tetragonal CuPtRh2 (I-4m2, tetragonal) / PBEsol / room-temperature resistivity: 8.3 μΩ cm
rhombohedral As2CaGa2 (R-3m, rhombohedral) / r2SCAN (remark: without LO-TO splitting) / top zone-centre optical mode: 283 1/cm
hexagonal AgB6Nb2 (P6/mmm, hexagonal), at the lattice parameters of MgNb2B6 / r2SCAN / electronic density of states near the Fermi level (within about 0.2 eV): 0.299 states/eV per atom
HfZrZnIn (I4/mmm) / OFR2 / V/N: 19.3 A^3/atom
RbBrF2 (P63/mmc), +0.75% shear strain between [0001] and [1-100] / TPSS / calculated direct band gap: 3.342 eV
hexagonal Cu2YZn3 (P6/mmm, hexagonal) / SOGGA / calculated band gap E_g: 0.00 eV
cubic CdF6MgRb2 (Fm-3m, cubic) / vdW-DF-C09 / isotropic Poisson ratio (VRH): 0.281 / aggregate compressional wave velocity V_P: 4.859 km/s / polycrystalline transverse sound velocity: 2.683 km/s / θ_D from elastic constants: 359.3 K
rhombohedral ordered Sr0.5Ca0.5S (R-3m, rhombohedral) / LDA / electron band mass: 0.38 mₑ
orthorhombic SiZn3 (Pmm2, orthorhombic), at the lattice parameters of Cu3Si / PBEsol / electronic density of states near the Fermi level (within about 0.2 eV): 0.311 states/eV per atom / avg. Fermi velocity v_F: 10.90 10⁵ m/s
monoclinic CoNi7Ti4 (P2/m, monoclinic) / EAM (force field) / θ_D from elastic constants: 436.9 K
Rh3Ag (Cmmm), on the lattice of Pd3Ag / PBEsol / electronic density of states near the Fermi level (within about 0.2 eV): 1.865 states/eV per atom / avg. Fermi velocity v_F: 2.848 10⁵ m/s / orientationally averaged unscreened plasma frequency: 6.174 eV / bulk resistivity × MFP, directional mean: 5.012 10⁻¹⁶ Ω m²
orthorhombic ordered Mg0.8Zn0.2O (Immm, orthorhombic) / PET-OMat-S (machine-learned potential) / VRH shear modulus G: 102.6 GPa / modulus of elasticity (Hill average): 251.7 GPa / isotropic Poisson ratio (VRH): 0.226 / aggregate compressional wave velocity V_P: 8.378 km/s / polycrystalline transverse sound velocity: 4.985 km/s / θ_D from elastic constants: 769.0 K
monoclinic Si2Ta2TiZr (C2/m, monoclinic) / vdW-DF2 / calculated band gap E_g: 0.00 eV
tetragonal ordered MgS0.5Se0.5 (I4_1/amd, tetragonal), under 2 GPa pressure / HSE06 / calculated band gap E_g: 3.27 eV
Mo2B3 (Imm2) / r2SCAN / electronic density of states near the Fermi level (within about 0.2 eV): 0.318 states/eV per atom
monoclinic Cd2Pb2S3Te (Cm, monoclinic), [010] axis strained uniaxially by +1.6% / PBEsol (remark: doubtful: this method may have relaxed the cell to another structure than the given one) / lowest optical-branch frequency at the BZ center (negative for an imaginary mode): 42.41 1/cm
tetragonal Mo2SbTi (P4_2/mmc, tetragonal) / PBEsol / electronic density of states near the Fermi level (within about 0.2 eV): 0.521 states/eV per atom / VRH shear modulus G: 103.6 GPa / modulus of elasticity (Hill average): 266.1 GPa / C11: 395.3 GPa / C12: 107.7 GPa / C13: 123.1 GPa
rhombohedral CHf2S (R3m, rhombohedral) / SevenNet-l3i5 (machine-learned potential) / V/N: 15.1 A^3/atom
tetragonal Cu2PdPt5 (I4/mmm, tetragonal) / HSE06 / enthalpy of formation: -0.11 eV/atom
rhombohedral Al2B5N6P (R3m, rhombohedral) / HSE06 / V/N: 7.9 A^3/atom
ZrTi2O6 (Cm) / r2SCAN / static dielectric constant κ: 34.2
CuAu-I-type MnPt, [001] axis strained uniaxially by +0.8% / LDA (VWN) (remark: doubtful: the run may have ended in a false, metastable or unconverged electronic or spin state) / electronic density of states near the Fermi level (within about 0.4 eV): 0.635 states/eV per atom / highest spin moment of any atom: 3.557 Bohr magnetons [expt.: unstrained MnPt (tetragonal, P4/mmm): ordered moment = 4.3 μB (for Mn, 290 K)]
chalcopyrite N2SiZn, (001) biaxial strain, ε_∥ = +2.4%, ε_⊥ = 0 / DD-RSH-CAM / calculated direct band gap: 5.141 eV
trigonal Sc2Se5Sn2 (P-3m1, trigonal) / rev-vdW-DF2 / V/N: 25.7 A^3/atom
orthorhombic As5In6Sb (Pmm2, orthorhombic) / PBEsol / calculated band gap E_g: 0.00 eV
Ba2SrAs2O8 (R-3m) / WC (remark: doubtful: it includes the strain energy of another functional's geometry) / enthalpy of formation: -2.29 eV/atom
orthorhombic GeO4Zr (Cmmm, orthorhombic) / r2SCAN / electron band mass: 0.40 mₑ
Cs2PdF6 (P-3m1), at 5 GPa / r2SCAN+D3(BJ) / static dielectric constant κ: 4.8
SrPb5Te6 (C2/m), at 3 GPa / PBEsol (remark: doubtful) / static dielectric constant κ: 65.1
tetragonal InLa5 (P4/mmm, tetragonal) / SevenNet-0 (machine-learned potential) (remark: doubtful: it relaxed to a cell whose proportions differ from the given one's by over 8%; without LO-TO splitting) / top zone-centre optical mode: 82 1/cm
monoclinic AlInS6Si2 (Cm, monoclinic) / rVV10 / electron band mass: 0.49 mₑ
cubic ScV4W (F-43m, cubic) / PBEsol+DMFT / largest long-lived d-shell local moment in the paramagnetic state: 0.360 Bohr magnetons / highest instantaneous on-site magnetic moment of the d electrons: 1.914 Bohr magnetons / quasiparticle mass renormalisation: 1.234